First-principles data

Q: What does r2SCAN+rVV10 give for the (001) surface of Mg2RuCl6 in C2/m?
A: The surface energy is 0.11 J/m2.

Q: What does r2SCAN give for the (010) face of RbMnZnAs2 in No. 66?
A: The surface energy is 0.31 J/m2.

Q: What does r2SCAN+rVV10 give for the (100) face of Ag2ZnSiSe4 in No. 23?
A: The surface energy is 0.21 J/m2.

Task: estimate the r2SCAN result for the (201) face of LaNi2SbP in No. 129 (no spin).
Answer: surface energy 1.12 J/m2

Q: What does r2SCAN give for the (0001) face of ScMo2As2S2 in No. 194?
A: The surface energy is 0.04 J/m2.

Task: estimate the r2SCAN result for the (21-30) face of AcCo2Al9 in No. 191 (no spin).
Answer: surface energy 1.51 J/m2

Q: What does r2SCAN+rVV10 give for the (001) surface of Cs2Mg2CdS4 in Ibam (remark: may be polar)?
A: The surface energy is 1.10 J/m2.

Q: What does r2SCAN give for the (023) face of LaY2S4 in No. 63?
A: The surface energy is 0.72 J/m2.

Q: What does r2SCAN give for the (3-1-21) face of La6Cu7Sb8 in No. 146?
A: The surface energy is 0.88 J/m2.

Q: What does r2SCAN+rVV10 give for the (100) face of ordered In0.5Al0.5Se in No. 140?
A: The surface energy is 0.29 J/m2.

Q: What does r2SCAN give for the (110) face of Zn15Hf16OsO48 in No. 1 (remark: may be polar)?
A: The surface energy is 1.65 J/m2.

Task: estimate the r2SCAN+rVV10 result for the (110) face of Cs6TaO4 in No. 20 (remark: perhaps lowered by a distortion).
Answer: surface energy 0.08 J/m2

Task: estimate the r2SCAN+rVV10 result for the (021) face of Sr3Bi2O in No. 63 (remark: perhaps lowered by a distortion).
Answer: surface energy 0.69 J/m2

Task: estimate the r2SCAN result for the (111) face of HfPt5Be in No. 123.
Answer: surface energy 2.10 J/m2

Task: estimate the r2SCAN+rVV10 result for the (01-2) face of LiZn3InS5 in No. 1.
Answer: surface energy 0.69 J/m2

Task: estimate the r2SCAN+rVV10 result for the (10-2) face of ordered Ba0.5Sr0.5SnSe2 in No. 3.
Answer: surface energy 0.32 J/m2

Q: What does r2SCAN give for the (312) face of Sc2Co3Al9 in No. 15 (no spin)?
A: The surface energy is 2.01 J/m2.

Q: What does r2SCAN+rVV10 give for the (010) face of BaTaO2N in No. 36?
A: The surface energy is 0.58 J/m2.

Q: What does r2SCAN give for the (0001) face of Hf16AgC12S8 in No. 160?
A: The surface energy is 0.23 J/m2.

Q: What does r2SCAN give for the (021) surface of Ti3AgAu2Al3 in Cmcm?
A: The surface energy is 1.42 J/m2.

Task: estimate the r2SCAN+rVV10 result for the (20-1) face of Tl2CuVSe4 in No. 5.
Answer: surface energy 0.23 J/m2

Q: What does r2SCAN give for the (010) face of Ca3Lu2Ge5 in No. 57?
A: The surface energy is 0.74 J/m2.

Task: estimate the r2SCAN result for the (100) face of ScZr2Al in No. 123.
Answer: surface energy 1.61 J/m2

Q: What does r2SCAN give for the (111) surface of TmZrGe4 in Amm2?
A: The surface energy is 1.26 J/m2.

Task: estimate the PBEsol result for the (210) face of TaNiP in No. 62 (no spin).
Answer: surface energy 1.91 J/m2

Task: estimate the r2SCAN result for the (10-13) face of CuSiAsS in No. 156 (remark: perhaps lowered by a distortion).
Answer: surface energy 0.67 J/m2

Task: estimate the r2SCAN result for the (111) face of Fe3Cd2B in No. 213.
Answer: surface energy 1.14 J/m2

Q: What does r2SCAN give for the (21-30) face of Zr2Ga in No. 194?
A: The surface energy is 1.81 J/m2.

Q: What does r2SCAN+rVV10 give for the (01-15) surface of Sb7Te in R-3m?
A: The surface energy is 0.37 J/m2.

Q: What does r2SCAN give for the (10-1) face of Mn5O4 in No. 8?
A: The surface energy is 0.84 J/m2.

Q: What does r2SCAN give for the (01-15) surface of PbMg2SnO6 in R3?
A: The surface energy is 1.32 J/m2.

Task: estimate the r2SCAN+rVV10 result for the (211) face of Pt6CuPb in No. 225.
Answer: surface energy 1.77 J/m2